A sheet of BiSbSeTe2 (+3% biaxial strain in its plane) was studied in PBEsol (remark: doubtful), where its ionization potential equals 5.42 eV.

A two-dimensional (2D) nanosheet of MgBr₂ was studied in PBEsol, where its ionization potential equals 7.35 eV.

A two-dimensional (2D) nanosheet of BSb (biaxial strain ε∥ = +2.4%) was studied in PBE, where its ionization potential equals 4.62 eV.

Within PW91, a two-dimensional (2D) nanosheet of GaTe is found to have an ionization potential of 5.36 eV.

Within PBE+D3(BJ), a two-dimensional (2D) nanosheet of CdI₂ is found to have an ionization potential of 6.29 eV.

Within LDA, a two-dimensional (2D) nanosheet of InI₃ is found to have an ionization potential of 6.35 eV.

Within PBEsol, a two-dimensional (2D) nanosheet of Sb₂SeTe₂ (biaxial strain ε∥ = +1.5%) (remark: doubtful) is found to have an ionization potential of 5.57 eV.

A two-dimensional (2D) nanosheet of ordered W₀.₅Mo₀.₅O₃ was studied in PBEsol (remark: doubtful), where its ionization potential equals 8.65 eV.

Within HSE06@PBE, a two-dimensional (2D) nanosheet of Hf₂ZrS₃Se₃ is found to have an ionization potential of 6.20 eV.

A two-dimensional (2D) nanosheet of ordered Bi₂S₀.₅Se₁.₅Te was studied in PBEsol, where its ionization potential equals 5.69 eV.

Within LDA, a two-dimensional (2D) nanosheet of MoSTe (biaxial strain ε∥ = +1.5%) (remark: doubtful) is found to have an ionization potential of 4.45 eV.

A two-dimensional (2D) nanosheet of CrOBr was studied in PBEsol, where its ionization potential equals 5.12 eV.

Within PBEsol, a two-dimensional (2D) nanosheet of PbS is found to have an ionization potential of 4.43 eV.

Within SCAN, a sheet of Re2HfMoS4Se4 (remark: doubtful) is found to have an ionization potential of 5.32 eV.

A two-dimensional (2D) nanosheet of PbBi₂Te₄ was studied in PBEsol, where its ionization potential equals 5.38 eV.

A sheet of NbMo2ReS8 (+1% biaxial strain in its plane) was studied in RPBE, where its ionization potential equals 5.47 eV.

A two-dimensional (2D) nanosheet of SnS₂ was studied in PBEsol, where its ionization potential equals 6.76 eV.

A two-dimensional (2D) nanosheet of InSe was studied in r2SCAN+rVV10, where its ionization potential equals 5.67 eV.

A sheet of BiInSb2Te6 was studied in r²SCAN (remark: doubtful), where its ionization potential equals 5.05 eV.

A two-dimensional (2D) nanosheet of TiSn₂S₃Se₃ (+0.5% uniaxial strain along the shortest lattice vector) was studied in r²SCAN (remark: doubtful), where its ionization potential equals 6.38 eV.

A sheet of In2TeSe (+1% uniaxial strain in its plane, at right angles to a shortest lattice vector) was studied in r²SCAN (remark: doubtful), where its ionization potential equals 5.67 eV.

Within rSCAN, a sheet of SnGeBi4Te8 is found to have an ionization potential of 5.06 eV.

Within LDA, a two-dimensional (2D) nanosheet of ordered W₀.₅Mo₀.₅S₀.₅Te₁.₅ (remark: doubtful) is found to have an ionization potential of 4.95 eV.

A sheet of PtSe2 (-1.5% biaxial strain in its plane) was studied in PBE, where its ionization potential equals 5.51 eV.

Within PBE, a two-dimensional (2D) nanosheet of SnSb₂Se₂Te₂ (remark: doubtful) is found to have an ionization potential of 4.54 eV.

Within r²SCAN, a sheet of GeSb2STe3 (+3% uniaxial strain in its plane, at right angles to a shortest lattice vector, other dimensions held) (remark: doubtful) is found to have an ionization potential of 5.22 eV.

A two-dimensional (2D) nanosheet of MoO₃ (biaxial strain ε∥ = -1.2%) was studied in HSE06@PBE, where its ionization potential equals 9.51 eV.

A sheet of Ge2PtS3Se3 (on the lattice of Sn2PtS3Se3) was studied in PBE (remark: doubtful), where its ionization potential equals 5.91 eV.

A two-dimensional (2D) nanosheet of MoSe₂ (+1% uniaxial strain along the shortest lattice vector) was studied in SCAN, where its ionization potential equals 5.57 eV.

Within PBE, a two-dimensional (2D) nanosheet of TlI is found to have an ionization potential of 5.32 eV.

Within rev-vdW-DF2, a two-dimensional (2D) nanosheet of NaSbSeTe (+2.4% uniaxial strain along the shortest lattice vector) is found to have an ionization potential of 5.08 eV.

Within PW91, a sheet of GeBi2Te4 (-0.8% uniaxial strain in its plane, at right angles to a shortest lattice vector) (remark: doubtful: the k-points may have missed a band edge, or a crossing of bands) is found to have an ionization potential of 5.02 eV.